Computed values

According to GFN1-xTB (tight binding), ordered AlP0.875As0.125 (space group #146) (remark: without LO-TO splitting) has a maximum zone-center phonon frequency (no LO-TO splitting) of 397 cm^-1. At the DFT-PBE level, ScSn2BiO6 (space group #44) shows a distance from O to its farthest first-shell neighbor of 2.209 Å.